Computed values

* GaN, lithium-iron pair (Li_Ga–Fe_Ga), charge 0, spin 5/2, about C1 symmetry, nucleus: Ga with 4 N at 1.94 to 1.95 Å, 3.21 Å from the atom with the most spin: DFT-HSE06 (remark: the ground state is unsure; may be spin-contaminated) ⁶⁹Ga quadrupolar coupling constant CQ 9.90 MHz, EFG asymmetry parameter η 0.44, spin-up minus spin-down electron count in the atom's Voronoi cell 0.018 electrons, site-projected net spin of s character (PAW sphere) 0.006 electrons, atomic p spin population ρp (PAW sphere) 0.017 electrons, d-orbital spin population in the atom's PAW sphere -0.002 electrons